Calculated properties

Formula	Symmetry	System	Functional	Remark	Result	measured
Rb2(NO2)Br	Pmc21	-	derived from HSE06+D3, and from the study of self-trapping (r2SCAN, with the carrier's self-interaction removed), with any spin-orbit correction	-	calculated separation of the self-trapped hole level from the CBM (any SOC correction included in the gap) 1.15 eV	-
Mg20Sb13	P-1	-	r2SCAN+rVV10	-	mass density 3.57 g/cm^3; signed distance to the hull of all other phases (positive above) 110 meV per atom; energy of cohesion 2.58 eV per atom	-
AlGeIr	F-43m	-	DFT-r2SCAN	-	mean atomic volume 16.7 Å³ per atom	-
Ge8Pd21PtTe6	Cm	-	DFT-r2SCAN	-	mean atomic volume 17.6 Å³ per atom	-
Ag10Te	Cmcm	-	r2SCAN+rVV10	-	ΔEf -0.01 eV per atom	-
Ca2O7Ru2	Fd-3m	-	r2SCAN+rVV10	-	net spin moment 0.00 μB/atom	-
BaKNiO6U	P4/nmm	-	DFT-r2SCAN	-	ΔEf -2.58 eV per atom	-
Cu49Ge6Ni2	C2/m	-	DFT-r2SCAN	-	net spin moment 0.00 μB/atom	-
La6O10	C2/m	-	DFT-r2SCAN	-	net spin moment 0.00 μB/atom	-
Li12Mo6O23Se	P1	(01-1) facet	DFT-r2SCAN	-	specific surface energy 0.38 J/m²	-
Al3AsS3	Cmc21	-	r2SCAN+rVV10	-	modulus of rigidity 31 GPa; modulus of elasticity in tension 77 GPa	-
GaLiO2	I41/amd	(100) facet	DFT-r2SCAN	-	ionisation energy 6.05 eV	-
Cs2Au	P-3m1	-	r2SCAN+rVV10	-	mass density 3.95 g/cm^3; signed distance to the hull of all other phases (positive above) 54 meV per atom; energy of cohesion 1.96 eV per atom; density of states at the Fermi level 0.76 per eV per atom	-
O24Ti9W2	P21	-	r2SCAN+U	-	K0 168 GPa	-
AlCuTe2	P21/c	-	r2SCAN+rVV10	-	calculated energy gap 0.48 eV	AlCuTe2 (I-42d): band gap 2.06 eV
Al3MnTa2	P63/mmc	-	DFT-r2SCAN	-	mass density 9.05 g/cm^3; signed distance to the hull of all other phases (positive above) -27 meV per atom; energy of cohesion 5.35 eV per atom; density of states at the Fermi level 0.47 per eV per atom	-
Cs2W2O7	P-1	-	r2SCAN+U+rVV10	-	mean atomic volume 16.9 Å³ per atom	-
In	Cmce	-	r2SCAN+rVV10	-	ΔEf 0.00 eV per atom	-
F2H12Sr7	P-6	-	DFT-HSE06	-	calculated energy gap 4.59 eV	-
IrMoPt7	Fmm2	-	DFT (LDA)	-	modulus of rigidity 113 GPa; modulus of elasticity in tension 302 GPa	-
AlLiMgP2	Pna21	-	DFT-r2SCAN	-	ΔEf -0.74 eV per atom	-
Hf2Ni2AlSb	I-42d	(101) surface, no spin	DFT-r2SCAN	-	specific surface energy 2.05 J/m²	-
Tl2HgCdInTa3O14	C2/c	-	G₀W₀@r2SCAN	-	calculated fundamental band gap from G₀W₀ 2.37 eV	-
PbTe3W	Pnma	-	r2SCAN+rVV10	-	crystal elongation from the Wulff construction 1.37; ECS flatness 1.28; surface area fraction of the dominant form on the equilibrium crystal shape 35 %; ⟨γ⟩_Wulff 0.38 J/m²; E_f of a 5 nm nanoparticle -0.037 eV per atom	-
SrZn3Ti4O12	Im-3	(310) surface	DFT-r2SCAN	perhaps lowered by a distortion	specific surface energy 1.41 J/m²	-
CrHo2O6	C2/c	-	DFT-r2SCAN	-	modulus of rigidity 36 GPa; modulus of elasticity in tension 99 GPa	-
NbPd3	P63/mmc	-	DFT-r2SCAN	-	ΔEf -0.41 eV per atom	-
AsSnV3W13	Amm2	-	DFT-r2SCAN	-	ΔEf -0.04 eV per atom	-
ordered Rb0.5Li0.5Ba0.5Ca0.5H3	F-43m	-	DFT-r2SCAN	-	mean atomic volume 15.5 Å³ per atom	-
O7Rb2SrTa2	I4/mmm	-	DFT-r2SCAN	-	K0 97 GPa	-
Cl34La12O	P-1	-	DFT-HSE06	-	calculated energy gap 5.77 eV	-
Ba2PdGeSi2	Pmm2	(111) surface	RPA, on RPBE's structures	-	CO adsorption energy E_ads calculated within the random-phase approximation (RPA) -0.71 eV	-